First-principles data

Se3 Te1 W2, free-standing 2D crystal, uniaxial strain of -1.5% in the sheet plane, transverse to the shortest primitive vector | GGA-PBEsol (remark: doubtful) | ionization potential: 5.20 eV